TPSS run on fluorite-type silicon dioxide (remark: doubtful: it includes the strain energy of another functional's geometry) finished: energy relative to anatase = 1027 meV per atom
GGA-PBE run on titania (Pnma) finished: energy relative to anatase = 10.26 meV per atom
GGA-PBEsol run on fluorite cerium dioxide (remark: doubtful: it includes the strain energy of another functional's geometry) finished: energy relative to anatase = -204.4 meV per atom